GGA-PBEsol predicts that Sc3InGa2N6 (P3m1) (-1.2% biaxial strain in the (0001) plane) (remark: without LO-TO splitting) has a highest-frequency Γ mode without LO–TO splitting of 671 cm-1.
PET-MAD-S 1.6 (machine-learned potential) gives HfZrCN (P4/mmm) (at 3 GPa) (remark: without LO-TO splitting) a highest-frequency Γ mode without LO–TO splitting of 509 cm-1.
PET-OMat-S (machine-learned potential) gives Ca2LaTaN4 (I-4m2) (remark: without LO-TO splitting) a highest-frequency Γ mode without LO–TO splitting of 616 cm-1.
GGA-PBEsol gives an atomically thin sheet of Ga2TeSe (+2% uniaxial strain along a shortest lattice vector) (remark: without LO-TO splitting) a highest-frequency Γ mode without LO–TO splitting of 294 cm-1.